First-principles data

DFT (r2SCAN) run on Cd2B5O9At·H2O (P1) finished: calculated density = 4.92 g/cm3, energy above the convex hull of competing phases = 50 meV atom⁻¹
r²SCAN+D4 run on SbTeCl9 (P6_3) finished: calculated density = 2.94 g/cm3, energy above the convex hull of competing phases = 7 meV atom⁻¹
DFT (r2SCAN) run on Sr2PdH4 (I4/mmm) finished: calculated density = 4.53 g/cm3, energy above the convex hull of competing phases = 4 meV atom⁻¹
DFT (r2SCAN) run on NaAsF6 (I4/m) finished: calculated density = 2.86 g/cm3, energy above the convex hull of competing phases = 7 meV atom⁻¹, atomisation energy per atom = 3.73 eV atom⁻¹
DFT (r2SCAN) run on double perovskite La2MgSnO6 finished: calculated density = 6.61 g/cm3, energy above the convex hull of competing phases = -13 meV atom⁻¹, atomisation energy per atom = 6.06 eV atom⁻¹
r²SCAN+rVV10 run on Ba2AgS2Br2 (I4/mmm) finished: calculated density = 4.95 g/cm3, energy above the convex hull of competing phases = 7 meV atom⁻¹, atomisation energy per atom = 4.22 eV atom⁻¹, density of states at the Fermi level = 0.10 per eV per atom
r²SCAN+rVV10 run on ThTe2 (P4/nmm) finished: calculated density = 8.35 g/cm3, energy above the convex hull of competing phases = 118 meV atom⁻¹, atomisation energy per atom = 5.09 eV atom⁻¹
DFT (r2SCAN) run on La3Ir4Ga4 (I-43m) finished: calculated density = 10.61 g/cm3, energy above the convex hull of competing phases = 25 meV atom⁻¹, atomisation energy per atom = 5.51 eV atom⁻¹, density of states at the Fermi level = 0.61 per eV per atom
DFT (r2SCAN) run on TiAu2Zn (P4/mmm) finished: calculated density = 12.92 g/cm3, atomisation energy per atom = 3.63 eV atom⁻¹, density of states at the Fermi level = 0.504 per eV per atom
DFT (r2SCAN) run on Y2InGe2 (P4/mbm) finished: calculated density = 6.38 g/cm3, energy above the convex hull of competing phases = -2 meV atom⁻¹, atomisation energy per atom = 4.49 eV atom⁻¹, density of states at the Fermi level = 0.45 per eV per atom
DFT (r2SCAN) run on Sc2GeB2 (P-6m2) finished: calculated density = 4.45 g/cm3, energy above the convex hull of competing phases = 128 meV atom⁻¹, atomisation energy per atom = 5.64 eV atom⁻¹, density of states at the Fermi level = 0.53 per eV per atom
r²SCAN+rVV10 run on RbSbP2S6 (P2_1) finished: calculated density = 3.07 g/cm3, energy above the convex hull of competing phases = 7 meV atom⁻¹, atomisation energy per atom = 3.50 eV atom⁻¹
DFT (r2SCAN) run on Ir3As13 (R-3) finished: calculated density = 7.96 g/cm3, energy above the convex hull of competing phases = 115 meV atom⁻¹, atomisation energy per atom = 3.92 eV atom⁻¹
r²SCAN+rVV10 run on PbSn4SiO4(PO4)2 (Iba2) finished: calculated density = 5.00 g/cm3, energy above the convex hull of competing phases = 21 meV atom⁻¹, atomisation energy per atom = 5.22 eV atom⁻¹
DFT (PBEsol) run on La2C2Te (P3_121) finished: calculated density = 6.29 g/cm3, density of states at the Fermi level = 0.34 per eV per atom
r²SCAN+rVV10 run on H20Si17O7F14 (P1) finished: calculated density = 1.68 g/cm3, energy above the convex hull of competing phases = 35 meV atom⁻¹, atomisation energy per atom = 4.32 eV atom⁻¹